crystal & system & functional & remark & result \\
\hline
ZrO2 (polar orthorhombic, No. 29) doped with In and Nb on 3.12% and 3.12% of the cation sites respectively & stress-free, one quasi-random Zr30InNbO64 cell & r2SCAN+rVV10 & - & mean Bader net atomic charge on indium 2.03 e; mean Bader net atomic charge on zirconium 2.69 e; mean Bader net atomic charge on niobium 2.88 e; mean Bader net atomic charge on oxygen -1.34 e \\
tetragonal P42/nmc HfO2 with In and Nb substituting 3.12% and 3.12% of the cations, respectively & stress-free, one quasi-random Hf30InNbO64 cell & r2SCAN+rVV10 & - & mean Bader net atomic charge on indium 2.03 e; mean Bader net atomic charge on hafnium 2.74 e; mean Bader net atomic charge on niobium 2.85 e; mean Bader net atomic charge on oxygen -1.36 e \\
amorphous oxide of indium, gallium and zinc, metal atomic ratio 2:1:3 & - & r²SCAN & a learned potential made the glass & mean q_Bader(In) 1.93 e; mean q_Bader(Ga) 1.93 e; mean q_Bader(Zn) 1.30 e; mean q_Bader(O) -1.29 e \\
HfO2 (polar orthorhombic, No. 29) doped with In and Ta on 3.12% and 3.12% of the cation sites respectively & stress-free, one quasi-random Hf30InTaO64 cell & r2SCAN+rVV10 & - & mean Bader net atomic charge on indium 2.04 e; mean Bader net atomic charge on hafnium 2.73 e; mean Bader net atomic charge on tantalum 3.04 e; mean Bader net atomic charge on oxygen -1.36 e \\
In-doped monoclinic HfO2 (P21/c) with In on 12.5% of cation sites and charge-compensating vacancies on 3.12% of O sites & stress-free, one quasi-random Hf28In4O62 cell & r2SCAN+rVV10 & - & mean Bader net atomic charge on indium 2.00 e; mean Bader net atomic charge on hafnium 2.72 e; mean Bader net atomic charge on oxygen -1.36 e \\
polar orthorhombic (Pca21) ZrO2 with In on 12.5% of the cation sites and Ta on 12.5% of the cation sites & stress-free, one quasi-random Zr24In4Ta4O64 cell & r2SCAN+rVV10 & - & mean Bader net atomic charge on indium 2.03 e; mean Bader net atomic charge on zirconium 2.69 e; mean Bader net atomic charge on tantalum 3.04 e; mean Bader net atomic charge on oxygen -1.33 e \\
polar orthorhombic (Pca21) HfO2 with In on 6.25% of the cation sites and compensating vacancies on 1.56% of the O sites & (111) film at -2% biaxial strain, one quasi-random Hf30In2O63 cell & r2SCAN+rVV10 & - & mean Bader net atomic charge on indium 2.01 e; mean Bader net atomic charge on hafnium 2.72 e; mean Bader net atomic charge on oxygen -1.36 e \\
HfO2 (polar orthorhombic, No. 29) doped with In and Ta on 12.5% and 12.5% of the cation sites respectively & stress-free, one quasi-random Hf24In4Ta4O64 cell & r2SCAN+rVV10 & - & mean Bader net atomic charge on indium 2.03 e; mean Bader net atomic charge on hafnium 2.73 e; mean Bader net atomic charge on tantalum 3.04 e; mean Bader net atomic charge on oxygen -1.34 e \\
In-doped monoclinic HfO2 (P21/c) with In on 6.25% of cation sites and charge-compensating vacancies on 1.56% of O sites & stress-free, one quasi-random Hf30In2O63 cell & r2SCAN+rVV10 & - & mean Bader net atomic charge on indium 2.00 e; mean Bader net atomic charge on hafnium 2.72 e; mean Bader net atomic charge on oxygen -1.36 e \\
P21/c Hf0.5Zr0.5O2 with 12.5% of the cations replaced by In and 12.5% by Ta & stress-free, one quasi-random Hf12Zr12In4Ta4O64 cell & r2SCAN+rVV10 & - & mean Bader net atomic charge on indium 2.03 e; mean Bader net atomic charge on hafnium 2.72 e; mean Bader net atomic charge on zirconium 2.68 e; mean Bader net atomic charge on tantalum 3.04 e; mean Bader net atomic charge on oxygen -1.33 e \\
In-doped monoclinic ZrO2 (P21/c) with In on 6.25% of cation sites and charge-compensating vacancies on 1.56% of O sites & clamped to the polar phase's (111) plane at +2% biaxial strain, in its own lowest orientation, one quasi-random Zr30In2O63 cell & r2SCAN+rVV10 & - & mean Bader net atomic charge on indium 1.99 e; mean Bader net atomic charge on zirconium 2.68 e; mean Bader net atomic charge on oxygen -1.34 e \\
polar orthorhombic (Pca21) HfO2 with In on 6.25% of the cation sites and Nb on 6.25% of the cation sites & stress-free, one quasi-random Hf28In2Nb2O64 cell & r2SCAN+rVV10 & - & mean Bader net atomic charge on indium 2.03 e; mean Bader net atomic charge on hafnium 2.73 e; mean Bader net atomic charge on niobium 2.88 e; mean Bader net atomic charge on oxygen -1.35 e \\